Within ωB97X-D3(BJ), the product complex of the gas-phase protolysis Al(N(CH3)2)3 + CH3OH → Al(N(CH3)2)2(CH3O) + HN(CH3)2 (singlet) is found to have a Al-N distance (bond that the reaction breaks) of 2.03 Å, a Al-N Mayer bond order (bond that the reaction breaks) of 0.57, a H-O distance (bond that the reaction breaks) of 2.79 Å, a H-O Mayer bond order (bond that the reaction breaks) of 0.00, a Al-O distance (bond that the reaction forms) of 1.74 Å and a Al-O Mayer bond order (bond that the reaction forms) of 1.05. Within ωB97M-V//ωB97X-D3(BJ), gaseous GaH(NMe2)2 (name: bis(dimethylamido)hydridogallium) (remark: not checked against measurements) is found to have an adiabatic ionization energy of 7.47 eV. gaseous TiCl3(NEtMe)⁺ (doublet, cation of: trichloro(ethylmethylamido)titanium) was studied in ωB97X-D3(BJ) (remark: the ion is at best metastable), where its Ti-Cl distance (center to ligand) equals 2.129 Å, its Ti-N distance equals 2.032 Å, its smallest Cl-Ti-Cl angle equals 113 degrees, its largest Cl-Ti-Cl angle equals 114 degrees, its smallest Cl-Ti-N angle equals 103 degrees and its largest Cl-Ti-N angle equals 107 degrees. Within r2SCAN on HSE06 geometries, an oxygen divacancy (V_O–V_O) in MgO (charge +1, spin 1/2, about D2h symmetry, nucleus: Mg with 4 O at 2.05 to 2.11 Å, 3.03 Å from the atom with the most spin, mean of 2 alike) is found to have a quadrupole coupling eQVzz/h of ²⁵Mg of 4.51 MHz and a net spin on the atom (in its Voronoi cell) of 0.039 electrons. the gas-phase dissociation Si(SiMe3)Cl2 → SiCl2 + SiMe3 was studied in B2GP-PLYP-D3(BJ)//ωB97X-D3(BJ) (remark: not checked against measurements), where its bond dissociation energy at 0 K equals 1.85 eV. Within PBEsol, the Σ59 (553)[1-10] symmetric tilt grain boundary in diamond-cubic Ge (remark: not checked against measurements; may depend on the cell's size) is found to have a grain boundary energy of 0.306 J/m². F2 on the fully Si–H terminated 4H-SiC(0001) surface (coverage 1.02 per nm², reacted: split into F (on Si) and HF (with H from the surface, unbound), 1 F-F bond opened) was studied in rev-vdW-DF2//r2SCAN+rVV10 (remark: not checked against measurements; other products may be lower), where its reactive adsorption energy from the gas (negative if exothermic) equals -6.93 eV. Within HSE06, N replacing O (N_O) in InGaZnO4 (P2/m) (Ga and Zn ordered in rows, charge 0, spin 1/2, on the O site with 2 Ga and 2 Zn at a mean 2.03 Å, about Cs symmetry, nucleus: Zn with 4 O at 1.95 to 1.99 Å, 2.5 Å from the atom with the most spin) (remark: the isotropic part lacks core polarization) is found to have a principal ⁶⁷Zn hyperfine value (smallest in size) of -11.5 MHz, a principal ⁶⁷Zn hyperfine value (middle in size) of -18.8 MHz and a principal ⁶⁷Zn hyperfine value (largest in size) of -19.1 MHz. Within HSE06-D3(BJ)//r2SCAN+rVV10 with a CCSD(T) cluster correction, the etch step (*O)3SiF + HF(g) + iPrOH(g) → (*O)2SiF2 + *OH + CH3(CH(CH3)(OH))(g) (HF breaking the Si-O back bond, with iPrOH as the proton's relay) on a-SiO2 surface with OH coverage of 4.1 nm⁻² (at the Si that starts bonded to F at 1.58, O at 1.60, O at 1.61 and O at 1.63 Å, whose 1.61 Å bond breaks, 1.45 nm² cell) (remark: r2SCAN+rVV10 missed its lab check on barriers; one patch of a glass that a learned potential made; one site of one small amorphous model; the reference surface relaxed to a lower form; the surface is metastable, as it has a lower form) is found to have an activation barrier (from the adsorbed state) of 0.99 eV, a transition-state energy (relative to the separated reactants) of -0.18 eV and a reverse barrier (from the adsorbed products) of 1.80 eV. Within r2SCAN ΔSCF on r2SCAN+rVV10 geometries, an N atom (in C9H17HfN2; bonded to 2 C and Hf, and to Hf of the surface; one of 2 alike) of the adsorbed product of the step O-H* + HfCp(NMe2)3 → O-Hf(C5H5)(NMe2)2* + HNMe2 on hydroxylated monoclinic HfO2 (-111) facet with 2.3 terminal OH and 2.3 μ-OH groups per nm² (coverage 0.76 per nm²) (remark: its lab check passed, but had no case like this; the product may have lower forms) is found to have a core-level N 1s binding energy (from the vacuum level of the adsorbate-free surface, calibrated to one measured line) of 403.07 eV. the gas-phase protolysis CoCp2 + HCOOH → Co(HCOO)Cp + CpH was studied in ωB97M-V//ωB97X-D3(BJ), where its Eckart tunneling factor at the highest transition state (100 °C, quartet path) equals 2.3, its Eckart tunneling factor at the highest transition state (200 °C, quartet path) equals 1.7, its Eckart tunneling factor at the highest transition state (300 °C, quartet path) equals 1.4 and its Eckart tunneling factor at the highest transition state (400 °C, quartet path) equals 1.3. Within rev-vdW-DF2, CCHCHC on Mo(321) is found to have a shortest bond from adsorbate C to surface Mo of 2.12 Å, a C-C bond length within the adsorbate of 1.45 Å and a C-H bond length within the adsorbate of 1.10 Å. The C–vacancy complex (C_Si–V_N) in beta-Si3N4 (P63/m) (charge -2, C1 symmetry) was studied in RPBE at r2SCAN's lattice (remark: further local modes may be missing), where its mean distance from C to 2 N neighbours (for the defect's C) equals 1.461 Å. the reaction WOF4* + Si* → WOF3* + SiF* on Si-terminated tetragonal WSi2(112) was studied in harmonic transition-state theory on optB88-vdW//rev-vdW-DF2 (remark: the same calculation in rev-vdW-DF2 missed its lab check on barriers), where its log10 of the forward rate constant in s⁻¹ (200 °C, per site at unit coverages) equals 8.8, its log10 of the forward rate constant in s⁻¹ (300 °C, per site at unit coverages) equals 9.5 and its log10 of the forward rate constant in s⁻¹ (400 °C, per site at unit coverages) equals 9.9. HfO2:Sc,H (P21/c monoclinic) with 3.12% cation-site Sc and 1.56% anion-site H (stress-free, one quasi-random Hf31ScO63H cell) was studied in PBEsol (remark: not checked against measurements), where its shortest edge of the pseudocubic cell equals 5.099 Å, its middle edge of the pseudocubic cell equals 5.170 Å and its longest edge of the pseudocubic cell equals 5.271 Å. Within r2SCAN+rVV10, one Xe atom in a-SiOCN containing 11 at.% H (Si40O40N18C10H14 cell) (at one cell's bottleneck, in a ring of 7 Si, 2 N and 5 O atoms, centred 1.79 Å from the nearest atom of the undisturbed glass, closest contact Xe to O 2.66 Å) (remark: not checked against measurements; the glass is a bond-switching model) is found to have a barrier to permeation (highest point of the easiest path through the glass, relative to the free gas) of 4.71 eV, a barrier to diffusion (highest point of the easiest path through the glass, relative to the lowest site) of 5.16 eV and a zero-point correction to the barrier to permeation of 0.02 eV.